InO6RuSr2 in Fm-3m / HSE12s (remark: not the ground state) / mh* (harmonic average over directions) 1.855 m_0 / max. atomic spin moment ms 1.915 μB
As12Mg4P6S in I-43m / DFT-r2SCAN / mh* (harmonic average over directions) 0.697 m_0
F4GaLi in Cmmm / TASK / mh* (harmonic average over directions) 3.335 m_0
YBO2Se in Cmc21 / DFT-PBEsol (remark: doubtful) / mh* (harmonic average over directions) 0.671 m_0